CaYAg in I4mm
functional: DFT (r2SCAN)
resistivity times mean free path along worst axis: 26.7 ×10⁻¹⁶ Ω m²

hexagonal LaYCo8B2 in P6/mmm
functional: DFT (r2SCAN)
plasma frequency: 3.04 eV
rms Fermi velocity: 3.08 ×10⁵ m/s
resistivity times mean free path: 19.4 ×10⁻¹⁶ Ω m²
lowest plasma frequency: 2.52 eV
highest plasma frequency: 3.86 eV
resistivity times mean free path along best axis: 15.7 ×10⁻¹⁶ Ω m²

Ba3ZrIr2O9 in P63/mmc
functional: DFT (r2SCAN)
field gradient Vzz (Ir): 42.0 ×10²¹ V/m²
field gradient's asymmetry (Ir): 0.00
quadrupole coupling size (Ir): 828 MHz
highest NQR line (Ir): 414 MHz

orthorhombic PtSn2 in Pnnm
functional: DFT (r2SCAN)
field gradient Vzz (Pt): 18.3 ×10²¹ V/m²
field gradient's asymmetry (Pt): 0.25

orthorhombic Fr2MnS2 in Ibam
functional: DFT (r2SCAN)
slowest magnon speed: 0.71 km/s

Ag3HfF7 in Cm, interstitial Ag, in the growth that favours it most
functional: r2SCAN with HSE06 band edges
formation energy with Fermi level in mid gap: 0.33 eV

orthorhombic V5Co in Cmmm
functional: r2SCAN + spin-orbit coupling
magnetic anisotropy constant: 0.050 MJ/m³
magnetic anisotropy energy: 0.024 meV per magnetic atom

SrMg5Sb4 in P-3m1
functional: r2SCAN+rVV10 and r2SCAN
electron polaron mass: 0.41 m_e

hexagonal MnN in P63/mmc
functional: r2SCAN + spin-orbit coupling
orbital moments (spins along a, Mn): -0.005 μB
orbital moments (spins along [120], Mn): -0.004 μB

orthorhombic GeIrO4 in Cmmm
functional: DFT (r2SCAN)
Curie Weiss temperature: -1.1 K

Ge0.938Rh0.062Se in Pnma, substitutionally disordered alloy
functional: r2SCAN+rVV10
remark: The cell didn't keep the structure that is given, since its layers have bonded to each other (one Rh-Se contact between them has closed from 3.36 to 2.47 Å), so its values are those of a distorted form
volume: 22.9 Å³ per atom

orthorhombic Pt14AuIn in Amm2, Au-197 Moessbauer spectrometry
functional: DFT (r2SCAN)
quadrupole splitting (Au): 1.53 mm/s
field gradient Vzz (Au): 13.5 ×10²¹ V/m²
field gradient's asymmetry (Au): 0.64

orthorhombic ordered Mg0.5Hg0.5S in Pna21
functional: DFT (r2SCAN)
hole polaron mass: 2.6 m_e

tetragonal Ca5AuPb4 in P4/mmm
functional: DFT (r2SCAN)
field gradient Vzz (Au): 10.3 ×10²¹ V/m²
field gradient's asymmetry (Au): 0.00
quadrupole coupling size (Au): 136 MHz
highest NQR line (Au): 68.0 MHz

orthorhombic AgSnIrS3 in Cmcm
functional: DFT (r2SCAN)
field gradient Vzz (Ir): -13.0 ×10²¹ V/m²
field gradient's asymmetry (Ir): 0.95

orthorhombic Y2AuIn3 in Pmm2, Au-197 Moessbauer spectrometry
functional: DFT (r2SCAN)
quadrupole splitting (Au): 3.37 mm/s
field gradient Vzz (Au): 31.7 ×10²¹ V/m²
field gradient's asymmetry (Au): 0.17

TiMnNi2Ir2Al2 in P-4m2
functional: DFT (r2SCAN)
field gradient's asymmetry (Ti): 0.00
quadrupole coupling size (Ti): 0.260 MHz
highest NQR line (Ti): 0.056 MHz

tetragonal BeGeAs2 in I-42d, O(As) center
functional: hybrid DFT (HSE06)
transition level above valence band (0/-1): 0.60 eV
transition level below conduction band (0/-1): 0.69 eV
transition level above valence band (-1/-2): 1.04 eV
transition level below conduction band (-1/-2): 0.25 eV

CdSiAs0.75P1.25 in I-42d, random alloy
functional: hybrid DFT (HSE06)
calculated gap bowing: 0.30 eV

orthorhombic RhAuZn6 in Fmmm
functional: DFT (r2SCAN)
field gradient Vzz (Au): -19.6 ×10²¹ V/m²
field gradient's asymmetry (Au): 0.37
quadrupole coupling size (Au): 259 MHz
highest NQR line (Au): 133 MHz

hexagonal Zr3NiIr2Al3 in P-62m, Ir-193 Moessbauer spectrometry
functional: DFT (r2SCAN)
quadrupole splitting (Ir): 6.74 mm/s
field gradient Vzz (Ir): 43.7 ×10²¹ V/m²
field gradient's asymmetry (Ir): 0.00

trigonal CaIrTeO6 in P-31c
functional: DFT (r2SCAN)
sizes of spin moments (with spin-orbit coupling, Ir): 0.30 μB

orthorhombic CsCu2I3 in Cmcm, structure relaxed with r2SCAN+rVV10
functional: G0W0@HSE06
calculated least direct gap: 4.13 eV

tetragonal Sc2NiPtC in P4/mmm, Va(Sc)^{0} center, Sc-rich
functional: DFT (r2SCAN)
unrelaxed formation energy: 4.44 eV